HSE06 ΔSCF on r2SCAN+rVV10 geometries run on fluorinated monoclinic HfO2(-111) surface (18.3 F/nm²), surface Hf atom (bonded to 3 O and 4 F, and to O of the adsorbate; 2.1 Å below the adsorbate-free surface's top heavy atom) beside intact adsorbed acetic acid, surface coverage 0.76 nm⁻² (remark: its lab check passed, but had no case like this; the surface is metastable, as it has a lower form; a bond of the surface opens; less sure for a transition metal in a compound) finished: Hf 4f7/2 binding energy shift relative to the substrate peak = 1.09 eV
HSE06 ΔSCF on r2SCAN+rVV10 geometries run on dried amorphous SiO2, with strained, exposed Si and 1.4 free OH per nm², Hf atom (bonded to O and 11 C, and to O of the surface) of intact adsorbed Hf(MeCp)2Me(OMe), coverage 0.69 per nm² (remark: not checked against measurements; one small patch, and a learned potential made the glass; the surface is metastable, as it has a lower form; less sure for a transition metal in a compound) finished: core-level Hf 4f7/2 binding-energy shift (relative to Hf bonded to O and 11 C in gaseous Hf(MeCp)2Me(OMe)) = 0.50 eV